We ran DFT (PBEsol) on ordered ZnS0.5Te0.5 (P3m1) ((0001) in-plane biaxial strain of -2%) and found that its strain perpendicular to the (0001) plane is 1.197 %.

We ran DFT (PBEsol) on wurtzite BP (P63mc) (+2% biaxial strain in the (0001) plane) and found that its strain perpendicular to the (0001) plane is -0.218 %.

We ran DFT (PBEsol) on wurtzite zinc sulfide (P6_3mc) ((0001) in-plane biaxial strain of +1%) and found that its strain perpendicular to the (0001) plane is -0.615 %.

We ran DFT (PBEsol) on ordered Mg0.5Zn0.5Se (R-3m) ((0001) in-plane biaxial strain of +1%) and found that its strain perpendicular to the (0001) plane is -0.652 %.

We ran DFT (r2SCAN) on CaZn2Sb2 (P-3m1) ((0001) in-plane biaxial strain of -2%) and found that its strain perpendicular to the (0001) plane is 1.233 %.

When ScAlN2 (P3m1) (-1.5% biaxial strain in the (0001) plane) is calculated with DFT (PBEsol), the strain perpendicular to the (0001) plane is 2.094 %.

We ran DFT (PBEsol) on LiNO3 (lithium nitrate) (R-3c) ((0001) in-plane biaxial strain of +0.8%) and found that its strain perpendicular to the (0001) plane is -0.364 %.

We ran DFT (PBEsol) on MgMoN2 (P63/mmc) (+2% biaxial strain in the (0001) plane) and found that its strain perpendicular to the (0001) plane is -0.664 %.